compound; case; functional; remark; Gibbs free energy of the intermediate (adduct) relative to the separated reactants at 25 °C [kJ mol⁻¹]; ΔG‡ of TS2 measured from the separated reactants at 25 °C (Si–H scission and 2 H transfers) [kJ mol⁻¹]; G(product complex) − G(separated reactants) at 25 °C [kJ mol⁻¹]
Si–H bond breaking in the silicon cluster model Si(SiH3)2F–H by the OH⁻ anion and N(CH3)4⁺ cation in aqueous solution; 3 extra explicit H2O, [preassociated etchant] = 1 M, associative mechanism; PBE0-D3(BJ)/SMD//B3LYP-D4; this method missed its lab check; -17.7; 19.2; -91.7